Q: What does r2SCAN+rVV10 give for the band of the antisymmetric deformation of CH3 bonded to Si (4 modes per cell) at the reacting site before the step O-H* + SiMe3(NMe2) → O-SiMe3* + HNMe2 on α-cristobalite SiO2(101) with 2.4 OSiMe3 and 2.4 OH per nm² (1.6 nm² cell) (remark: such values missed their lab check in r2SCAN+rVV10; one of several forms of this termination)?
A: The harmonic wavenumber (intensity-weighted mean) is 1449 cm-1 and the harmonic wavenumber with D in place of H is 1046 cm-1.